DFT results

1. Mg2SiGeO6 (Cm, monoclinic), neutral O vacancy (next to 2 Ge, 1 Mg and 1 Si), 30-atom supercell, referenced to the pure elements: DFT (PBE) defect formation enthalpy ΔHf 3.9 eV
2. TaSi4C5 (P3m1, trigonal), neutral interstitial Si, 40-atom supercell, referenced to the pure elements: PET-MAD-S 1.6 (machine-learned potential) defect formation enthalpy ΔHf 4.1 eV
3. HfSi7C8 (Pm, monoclinic), neutral C vacancy (site 7 of 8), 32-atom supercell, referenced to the pure elements: r²SCAN+rVV10 (remark: doubtful: it includes the strain energy of another functional's geometry) defect formation enthalpy ΔHf 2.2 eV
4. InAl5Sb6 (C222, orthorhombic), neutral interstitial H atom, 24-atom supercell, referenced to the pure elements: PBE+D3(BJ) (remark: doubtful: it includes the strain energy of another functional's geometry) defect formation enthalpy ΔHf 1.2 eV
5. ordered Mg0.5Zn0.5O (P-4m2, tetragonal), neutral Mg-on-Zn antisite defect, 32-atom supercell, referenced to the pure elements: DFT (PBEsol) defect formation enthalpy ΔHf -2.4 eV
6. Hg6STe5 (P3m1, trigonal), neutral Te-on-Hg antisite defect (site 3 of 6), 36-atom supercell, referenced to the pure elements: DFT (PBEsol) defect formation enthalpy ΔHf 1.7 eV
7. In4P2AsSb (R3m, rhombohedral), neutral P vacancy (site 2 of 2), 32-atom supercell, referenced to the pure elements: DFT (r2SCAN) (remark: doubtful) defect formation enthalpy ΔHf 2.1 eV
8. ordered WS0.5Se1.5 (P3m1, trigonal), neutral Se vacancy (site 1 of 3), 24-atom supercell, referenced to the pure elements: rVV10 defect formation enthalpy ΔHf 2.7 eV
9. K3Na3B2S6 (P-1), neutral B-on-S antisite (site 1 of 3), 28-atom cell, from the pure elements: DFT (PBEsol) defect formation enthalpy ΔHf 5.6 eV
10. TaSTe (I-4m2, tetragonal), neutral Ta vacancy, 24-atom supercell, referenced to the pure elements: PET-OMat-S (machine-learned potential) defect formation enthalpy ΔHf 2.4 eV
11. NbAlN2 (P-3m1, trigonal), neutral Nb-on-Al antisite defect, biaxially strained by +2.4% in the (0001) plane (ordered-cell indices), supercell of 36 atoms, chemical potentials of the pure elements: DFT (PBE) (remark: doubtful) defect formation enthalpy ΔHf 1.2 eV
12. Cu2InAlO4 (R-3m, rhombohedral), neutral In vacancy, 32-atom supercell, referenced to the pure elements: SevenNet-0 (machine-learned potential) defect formation enthalpy ΔHf 4.8 eV
13. TiSi3C4 (R3m), neutral C vacancy (site 1 of 4), 32-atom cell, from the pure elements: DFT (PBEsol) defect formation enthalpy ΔHf 2.0 eV
14. AlGaO3 (R3c, rhombohedral), neutral Al vacancy, 40-atom supercell, referenced to the pure elements: r²SCAN+D4 defect formation enthalpy ΔHf 13.2 eV
15. Ga5AlP2As4 (Pm, monoclinic), neutral As vacancy (site 2 of 4), 24-atom supercell, referenced to the pure elements: r²SCAN+D3(BJ) (remark: doubtful: it includes the strain energy of another functional's geometry) defect formation enthalpy ΔHf 3.6 eV
16. ordered SnS0.25Se1.75 (Pm, monoclinic), neutral S-on-Sn antisite defect (site 3 of 4), 24-atom supercell, referenced to the pure elements: r²SCAN+rVV10 (remark: doubtful: it includes the strain energy of another functional's geometry) defect formation enthalpy ΔHf 2.8 eV
17. ordered Mg0.2Zn0.8O (R3m, rhombohedral), neutral O vacancy (site 4 of 5), 30-atom supercell, referenced to the pure elements: MACE-MPA-0 (machine-learned potential) defect formation enthalpy ΔHf 4.3 eV
18. TiP (P63/mmc), neutral H interstitial, 32-atom cell, P-rich: MACE-MPA-0 (machine-learned potential) defect formation enthalpy ΔHf 0.7 eV
19. Hf2Ti3CN4 (R-3m, rhombohedral), neutral Ti vacancy (site 2 of 2), 40-atom supercell, referenced to the pure elements: DFT (PBEsol) defect formation enthalpy ΔHf 4.0 eV
20. C5Si (P3m1, trigonal), neutral C vacancy (site 1 of 5), +0.75% biaxial strain in the (0001) plane (cubic {111}), 54-atom supercell, Si-rich conditions: DFT (r2SCAN) (remark: doubtful: it includes the strain energy of another functional's geometry) defect formation enthalpy ΔHf 1.1 eV
21. ordered W0.5Mo0.5Te2 (P-6m2, hexagonal), neutral interstitial Mo, 24-atom supercell, referenced to the pure elements: PET-MAD-S 1.6 (machine-learned potential) (remark: doubtful: it includes the strain energy of another functional's geometry) defect formation enthalpy ΔHf 2.6 eV
22. silica (C2, monoclinic), neutral O vacancy (site 4 of 5), O-rich limit, 36-atom supercell: SevenNet-l3i5 (machine-learned potential) defect formation enthalpy ΔHf 6.0 eV
23. w-boron nitride, neutral interstitial Li atom, biaxially strained by +1.5% in the (0001) plane, supercell of 36 atoms, boron-rich: DFT (PBEsol) defect formation enthalpy ΔHf 7.0 eV
24. Ga3AlO6 (Cm), neutral Ga vacancy (site 1 of 3), 30-atom cell, from the pure elements: MACE-MPA-0 (machine-learned potential) defect formation enthalpy ΔHf 9.5 eV